Calculated properties

α-cristobalite SiO2(101) with 4.9 F per nm², etch step (*O)2SiF2 + CF3(g) → (*O)SiF2• + *OCF3 (CF3• breaking the Si-O back bond, from the O side; once the site has reacted with 1 HF), 1.63 nm² cell by HSE06-D3(BJ)//r²SCAN+rVV10 (remark: this method missed its lab check on barriers; a lower path may exist; other bonds change too; semilocal DFT tends to lower or remove radicals' barriers) -> activation barrier (from the adsorbed state) 3.02 eV, transition-state energy (relative to the separated reactants) 2.88 eV, reverse barrier 2.81 eV, overall barrier (largest rise from any state to a later one) 3.02 eV